First-principles data

At the r2SCAN level, Pd12AuSn3 (P4/mmm) shows a density of electronic states at ε$_{F}$ of 0.75 per eV per atom.

According to r2SCAN, tetragonal LaPdAuGe$_{2}$ (P4/nmm, No. 129) has a density of electronic states at ε$_{F}$ of 0.36 per eV per atom.